Simulation summary

| Crystal | Case | Functional | Remark | Result |
|---|---|---|---|---|
| clean C54-TiSi2(001) | surface Ti atom (bonded to H and 8 Si, and to C and Ga of the adsorbate; 0.1 Å above the adsorbate-free surface's top heavy atom) beside intact adsorbed GaEt3, coverage 0.64 per nm² | r2SCAN ΔSCF on r2SCAN+rVV10 geometries | its lab check passed, but had no case like this; the thin slab distorts; the surface is metastable, as it has a lower form; at best metastable, as a reacted form is lower | ΔBE(Ti 2p3/2) vs. the substrate peak 0.73 eV; initial-state term of ΔEB(Ti 2p3/2) relative to the substrate line 1.11 eV; final-state component of the Ti 2p3/2 CLS (referenced to the substrate line) -0.38 eV |
| bare W(110) | (cyclopentadienyl)tris(dimethylamido)hafnium adsorbed on a full inhibitor layer of isopropanol (bound by iPrOH → C3H7O* + ½ H2; 4.0 per nm²), 1.48 nm² cell, gas at 10 Pa | transition-state theory on r2SCAN+rVV10 | not checked against measurements; with estimated vibrations | log₁₀ of the equilibrium fractional surface coverage of the undissociated molecule at 250 °C, reactions excluded -8.5 |
| a-SiO2 with an OH site density of 4.1 sites/nm² | reaction O-H* + SiH2(NEt2)2 → O-SiH(NEt2)2* + H2 (SiH2(NEt2)2 = bis(diethylamino)silane), 1.45 nm² cell | r2SCAN+rVV10 | this method missed its lab check on barriers; one patch of a glass that a learned potential made; the adsorbed and transition states count from slightly different forms of the surface; the slab has a lower form | barrier height measured from the adsorbed state 1.37 eV |
| amorphous Ga2O3 | Ga atom (neighbours O at 1.93, 1.98, 2.02 and 2.03 Å; nearest metal Ga at 2.72 Å; 1.66 Å from the defect) with the most spin in its sphere at an O vacancy (charge +1; the missing O was bonded to 3 Ga; nearest metals Ga at 1.7 Å, Ga at 1.7 Å, Ga at 2.5 Å, Ga at 3.1 Å and Ga at 3.1 Å) | r2SCAN | a learned potential made the glass; this form is never the stable one in HSE06 | s-projected atomic spin population (PAW sphere) 0.106 electrons; atomic p spin population (PAW sphere) 0.078 electrons; on-site d spin population (PAW sphere) 0.012 electrons |
| tetragonal P42/nmc Hf0.5Zr0.5O2 with Mg substituting 3.12% of the cation sites and charge-compensating vacancies on 1.56% of the O sites | stress-free, one quasi-random Zr16Hf15MgO63 cell | r2SCAN+rVV10 | - | density (ρ) 8.088 g/cm^3 |
| gaseous Si(iBu)F2 | name: difluoro(isobutyl)silicon | ωB97M-V//ωB97X-D3(BJ) | - | cation relaxation energy (E_relaxed − E_neutral geometry) -1.42 eV; energy of the optimised anion relative to the vertically formed anion -0.72 eV |
| ZrO2:(Y,Nb) in the polar Pca2₁ phase, on 6.25% and 6.25% of cation sites respectively | stress-free, one quasi-random Zr28Y2Nb2O64 cell, uniform polarization reversal with oxygen crossing the cation planes, through Pbcm | LDA | the same calculation in r2SCAN+rVV10 missed its lab check; real films switch at far lower fields | Ec (intrinsic, max. path slope, forward) 14.3 MV/cm; Ec,int from the path's maximum slope, backward direction 14.5 MV/cm |
| gas-phase reaction Co(MeCp)2 + HF → Co(MeCp)F + MeCpH | - | transition-state theory on r2SCAN-D4//PBE0-D3(BJ) | not checked against measurements; the saddle lies below the separated products; a ground state's spin is unsure; the products need a change of spin; the barrier from the reactants' complex may be much higher | common logarithm of the pseudo-unimolecular rate constant in s⁻¹ at 200 °C with the co-reactant at 100 Pa -4.4; common logarithm of the pseudo-unimolecular rate constant in s⁻¹ at 300 °C with the co-reactant at 100 Pa -3.1; common logarithm of the pseudo-unimolecular rate constant in s⁻¹ at 400 °C with the co-reactant at 100 Pa -2.2 |
| unsupported (101) nanosheet comprising 8 cationic layers of orthorhombic Pca21-Hf0.5Zr0.5O2 | polar axis c, Hf and Zr in alternate planes, with 3 × (O replaced by 2 F) on each face per 37 Å² cell | r2SCAN+rVV10 | not checked against measurements | projection of the mid-slab polar displacement onto its bulk direction, normalized by the bulk magnitude 67 %; mid-film cation–anion polar displacement (in-plane magnitude) 0.172 Å; polar displacement of cations relative to anions at the film center, toward the positive surface 0.103 Å |
| SiH2Cl2 + SiH4 → SiH3SiH2Cl + HCl silylation transition state in the gas phase | singlet path | ωB97X-D3(BJ) | - | magnitude of the imaginary vibrational frequency 931 cm⁻¹; d(Si–H) of the additional bond between the reactants 1.68 Å; Mayer bond order of the extra silicon–hydrogen bond connecting the two reactant fragments 0.29; sum of Hirshfeld atomic charges Σq over the fragment from reactant 1 -0.18 e |
| surface-bound MoF4 on (10-11)-oriented hexagonal MoSi2 with silicon termination | - | r2SCAN+rVV10//rev-vdW-DF2 | the same calculation in rev-vdW-DF2 missed its lab check; the surface itself rearranges | adsorption energy E_ads (negative = bound) -2.82 eV; formation energy referenced to solid Mo and gas-phase HF and H2 -2.83 eV |
| the (114)[1-10] symmetric tilt grain boundary in C11b WSi2 | - | PBEsol + SOC + Landauer transport | the same calculation in r2SCAN missed its lab check on pure metals' clean boundaries; sensitive to the cell, as the crystal has few channels | specific resistance 6.21 fΩ m²; mean electron reflection probability 50.2 %; Landauer–Büttiker conductance per unit area 0.08091 ×10¹⁵ S/m² |
| gas-phase electron-impact dissociative ionization e + ScCl3(NH3) → ScCl3⁺ + NH3 + 2e | - | ωB97M-V//ωB97X-D3(BJ) | not checked against measurements | thermodynamic threshold (T = 0 K) 12.49 eV |
| isolated S adatom on Ru(0001) | - | r2SCAN+rVV10 | - | shortest adatom–Ru bond length at the global-minimum site 2.30 Å; vertical distance above the outermost atom of the clean surface, at the minimum-energy site 1.66 Å; Bader charge in the most favourable adsorption site -0.50 e; adatom spin moment magnitude (Hirshfeld) at the preferred adsorption site 0.00 μB; E_hcp − E_fcc -0.122 eV |
| amorphous HfO2 with 6.7 OH per nm² | TiCl4 adsorbed, 1.19 nm² cell | optB88-vdW//r2SCAN+rVV10 | not checked against measurements; includes a surface proton's move; one patch of a glass that a learned potential made; the adsorbed molecule has a nearly broken bond | molecular adsorption energy (negative if bound) -1.94 eV |
| the gas-phase dissociation CuCl(SMe2)⁺ → CuCl⁺ + Me2S | - | ωB97M-V//ωB97X-D3(BJ) | not checked against measurements; the double hybrid and the other functionals disagree | energy of dissociation at 0 K 2.93 eV |